DFT results

Calculations on BaSn2Ge2 (space group I4/mmm) with PET-OMat-S (machine-learned potential) yield a formation energy of -0.3 eV/atom.
With PET-OMat-S (machine-learned potential), we obtain for InAl3AsP3 (space group Amm2) a formation energy of -0.5 eV/atom.
Calculations on Zr3O (space group R-3c) with r²SCAN yield a formation energy of -1.5 eV/atom.
Calculations on Rb2CuAuC4 (space group Pmmm) with HSE yield a formation energy of 0.2 eV/atom.
Calculations on TiTaNbIr (space group F-43m) with mBEEF yield a formation energy of -0.5 eV/atom.
Calculations on BNbO4 (space group F-43m) with HSE yield a formation energy of -2.7 eV/atom.
Calculations on Cu7Si (space group Fm-3m) with r²SCAN yield a formation energy of 0.0 eV/atom.
With GGA-PBEsol, we obtain for AgCu (space group P4/nmm) a formation energy of 0.1 eV/atom.
Calculations on HgCd3SeTe3 (space group R3m) with SevenNet-0 (machine-learned potential) yield a formation energy of -0.4 eV/atom.
With PBEsol+D3, we obtain for BaSrSeTe (space group R3m) a formation energy of -1.9 eV/atom.
With MACE-MPA-0 (machine-learned potential), we obtain for A15 Ta3Au a formation energy of 0.0 eV/atom.
Calculations on CuPt-ordered InGaP2 with RPA@r2SCAN yield a formation energy of -0.4 eV/atom.
Calculations on Zr3CuPtNiAl3 (space group P-6) with r²SCAN yield a formation energy of -0.8 eV/atom.
Calculations on MgLiCuZn (space group F-43m) with vdW-DF3-opt1 yield a formation energy of -0.1 eV/atom.
Calculations on In2AsSb (space group I-42d) with MACE-MPA-0 (machine-learned potential) yield a formation energy of -0.2 eV/atom.
Calculations on Mg3GeN3 (space group R-3) with HSE yield a formation energy of -0.6 eV/atom.
With DFT-LDA, we obtain for BeHg2STe2 (space group P3m1) a formation energy of -0.1 eV/atom.
Calculations on CGeSi (space group C2/m) with r²SCAN yield a formation energy of 0.4 eV/atom.
Calculations on SrTeSO6 (space group R3) with r2SCAN+D3(BJ)-ATM yield a formation energy of -1.5 eV/atom.
With MACE-MPA-0 (machine-learned potential), we obtain for Ga4AlSbAs4 (space group R3m) a formation energy of -0.3 eV/atom.
Calculations on MgPb2HgTe4 (space group P2/m) with r²SCAN yield a formation energy of -0.5 eV/atom.
Calculations on VRu3 (space group Pm-3m) with TM yield a formation energy of -0.1 eV/atom.
Calculations on CaAl2La (space group Fm-3m) with OFR2 yield a formation energy of -0.3 eV/atom.
With PET-OMAD-S+D3(BJ) (machine-learned potential), we obtain for In3Al2As2P3 (space group Imm2) a formation energy of -0.3 eV/atom.
With GGA-PBEsol, we obtain for CuAuSn (space group R-3m) a formation energy of 0.0 eV/atom.
With SCAN+rVV10, we obtain for VMn2Al (space group Fm-3m) (remark: doubtful) a formation energy of -0.4 eV/atom.
Calculations on PtSn3S8 (space group R-3m) with optB86b-vdW (remark: doubtful: it includes the strain energy of another functional's geometry) yield a formation energy of -0.6 eV/atom.
Calculations on WAu3 (space group P63/mmc) with r2SCAN+rVV10 yield a formation energy of 0.6 eV/atom.
Calculations on Ag3B (space group P6322) with SCAN yield a formation energy of 0.5 eV/atom.
With r2SCAN+D3(BJ), we obtain for Cs2NaInBr6 (space group Fm-3m) a formation energy of -1.8 eV/atom.
With WC, we obtain for Cs3RbBr4 (space group Cmmm) (remark: doubtful: it includes the strain energy of another functional's geometry) a formation energy of -1.9 eV/atom.
With LAK, we obtain for LiLa2RuO6 (space group C2/m) (remark: not the ground state; doubtful: it includes the strain energy of another functional's geometry) a formation energy of -2.8 eV/atom.